[r2SCAN+U] BaCoTeO6 (P312): D_calc = 5.38 g/cm3, energy relative to competing phases = 3 meV per atom
[r2SCAN+D4] NH3S2Cl2 (P1): D_calc = 1.76 g/cm3, energy relative to competing phases = 123 meV per atom
[r2SCAN+U] Mn3FeO4 (I222): D_calc = 4.56 g/cm3, energy relative to competing phases = 33 meV per atom
[r²SCAN] LaPdSb2 (P4/nmm): D_calc = 7.79 g/cm3, energy relative to competing phases = 14 meV per atom, E_coh = 4.26 eV per atom, electronic density of states at the Fermi level N(E_F) = 0.72 per eV per atom
[r2SCAN+rVV10] RbAuBr2 (I4/mcm): D_calc = 5.57 g/cm3, energy relative to competing phases = 47 meV per atom, E_coh = 2.95 eV per atom
[r²SCAN] Nb2Co3Sn2 (P-4m2): D_calc = 8.97 g/cm3, energy relative to competing phases = 117 meV per atom, E_coh = 4.93 eV per atom, electronic density of states at the Fermi level N(E_F) = 0.35 per eV per atom
[r²SCAN] LiYPb (P6_3mc): D_calc = 7.02 g/cm3, E_coh = 3.51 eV per atom, electronic density of states at the Fermi level N(E_F) = 0.17 per eV per atom
[r2SCAN+rVV10] HfMo3Mn3 (P-6m2): D_calc = 9.98 g/cm3, energy relative to competing phases = 107 meV per atom, E_coh = 4.99 eV per atom, electronic density of states at the Fermi level N(E_F) = 0.98 per eV per atom